An ordered monolayer of the carboxylic acid C13H26O2 (R-COOH → RCOO* + H*, R = dodecyl, H* on a surface anion) on bare ZnO(10-10) in the wurtzite structure was studied in rev-vdW-DF2 (remark: not checked against measurements; a small difference, which magnifies errors), where its energy change per molecule added on taking the packing density from 2.98 to 3.98 per nm² (negative if energy is released) equals -2.3 eV and its energy change per molecule added on taking the packing density from 3.98 to 4.47 per nm² (negative if energy is released) equals -2.2 eV. Within optB88-vdW on rev-vdW-DF2 geometries, an ordered monolayer of the amine C12H27N (R-NH2 → RNH2*, R = dodecyl) on bare MgO(100) (remark: not checked against measurements; a small difference, which magnifies errors) is found to have an energy change per molecule added on taking the packing density from 3.25 to 3.79 per nm² (negative if energy is released) of -2.3 eV and an energy change per molecule added on taking the packing density from 3.79 to 4.55 per nm² (negative if energy is released) of -2.1 eV. Within r²SCAN+rVV10 on rev-vdW-DF2 geometries, an ordered monolayer of the carboxylic acid C5H10O2 (R-COOH → RCOO* + H*, R = butyl, H* on a surface anion) on rutile GeO2, clean (110) surface (remark: not checked against measurements; sensitive to the slab's thickness; a small difference, which magnifies errors; at one density or more, protons moved, so the layer isn't quite the equation's product) is found to have an energy change per molecule added on taking the packing density from 3.74 to 4.20 per nm² (negative if energy is released) of -0.9 eV. An ordered monolayer of the phosphonic acid C6H7O3P (R-PO(OH)2 → RPO3* + H2, R = phenyl) on bare (111)-oriented aluminum surface was studied in r²SCAN+rVV10 on rev-vdW-DF2 geometries (remark: not checked against measurements; a thicker slab binds a little more weakly; a small difference, which magnifies errors; at one density or more, the molecules pull a cation off the surface, and may etch it), where its energy change per molecule added on taking the packing density from 4.15 to 4.84 per nm² (negative if energy is released) equals -8.2 eV.